At the r2SCAN+rVV10 level, a neutral Si vacancy in F4Si (I-43m) (Si-rich limit) shows a formation enthalpy of 17.15 eV.

According to r2SCAN+rVV10, a neutral Mg vacancy in Mg4Te3Se (P-4m2) (Mg-rich) has a formation enthalpy of 4.40 eV.

According to r2SCAN, a neutral Fe vacancy in FePdSb6 (Pn-3) (Fe-rich limit) has a formation enthalpy of 1.64 eV.

At the r2SCAN level, a neutral Cu vacancy in AgAl2CuS4 (I-42m) (Cu-rich limit) shows a formation enthalpy of 0.69 eV.

At the r2SCAN level, a neutral N vacancy in CaHf3N4 (P63/mmc) (N-rich limit) shows a formation enthalpy of 3.72 eV.

At the HSE06 level, a neutral O vacancy in AsInO4 (Cmcm) (O-rich limit) shows a formation enthalpy of 2.22 eV.

At the r2SCAN+rVV10 level, a neutral S vacancy in GeSSc2 (R-3m) (S-rich limit) shows a formation enthalpy of 5.11 eV.

At the r2SCAN level, a neutral N vacancy in MgZrN2 (R-3m) (N-rich) shows a formation enthalpy of 3.73 eV.

According to r2SCAN, a neutral Ag vacancy in Ag2InGaTe4 (I-4) (Ag-rich) has a formation enthalpy of 0.52 eV.

At the r2SCAN+rVV10 level, a neutral Si vacancy in InSiTe3 (R-3) (Si-rich limit) shows a formation enthalpy of 1.98 eV.

According to r2SCANh, a neutral N vacancy in Ba2Li3N4Ta (C2/c) (N-rich limit) has a formation enthalpy of 4.08 eV.

According to r2SCAN, a neutral Cu vacancy in Cd2CuGaSe4 (I-42m) (Cu-rich limit) has a formation enthalpy of 0.50 eV.

At the r2SCAN level, a neutral O vacancy in GeLi2O4Zn (Pc) (O-rich limit) shows a formation enthalpy of 4.15 eV.

At the r2SCAN level, a neutral N vacancy in AlN7O2Si5Sr (P1) (N-rich limit) shows a formation enthalpy of 5.07 eV.

According to r2SCAN, a neutral Al vacancy in AlRhTm (Pnma) (Al-rich limit) has a formation enthalpy of 2.49 eV.

According to r2SCAN, a neutral O vacancy in HoO3Sc (Pnma) (O-rich limit) has a formation enthalpy of 7.08 eV.

At the r2SCAN level, a neutral Ga vacancy in C2GaTiZr2 (P63/mmc) (Ga-rich limit) shows a formation enthalpy of 2.48 eV.

At the r2SCAN level, a neutral N vacancy in N4TaZr3 (Pm-3m) (N-rich limit) shows a formation enthalpy of 2.69 eV.

According to r2SCAN, a neutral Si vacancy in Al4C4Si (P63mc) (Si-rich limit) has a formation enthalpy of 6.75 eV.

At the r2SCAN+rVV10 level, a neutral Se vacancy in AsRhSe (P213) (Se-rich limit) shows a formation enthalpy of 3.81 eV.

At the r2SCAN level, a neutral Sc vacancy in Mg2PdSc2 (I4/mmm) (Sc-rich limit) shows a formation enthalpy of 1.43 eV.

According to r2SCAN, a neutral O vacancy in Ni3TeO6-type FeMn2O6W (O-rich limit) has a formation enthalpy of 5.09 eV.

At the r2SCAN+rVV10 level, a neutral Pt vacancy in L12 AgPt3 (Pt-rich limit) shows a formation enthalpy of 1.24 eV.

According to r2SCAN, a neutral N vacancy in N4YZr5 (C2/m) (N-rich limit) has a formation enthalpy of 4.16 eV.